First-principles data

| Crystal | Symmetry | System | Theory | Real part of the complex refractive index at 589 nm with excitonic effects |
|---|---|---|---|---|
| MgGeN2 | R-3m | -3% biaxial strain in the (10-10) plane | HSE06+BSE | 2.441 |
| HfSnO4 | I41/amd | - | HSE06+BSE | 2.145 |